Within r2SCAN+rVV10 on rescaled r2SCAN geometries, Pᵢ in moly disilicide in I4/mmm (another low site, P next to 4 Si and 3 Mo, host Si displaced off the lattice sites, 0.73 Å from the nearest ideal Si site) (remark: not checked against measurements) is found to have a relative energy E_rel with respect to the site most favoured by r2SCAN (P with 4 Si and 4 Mo neighbours, no zero-point correction) of 0.04 eV.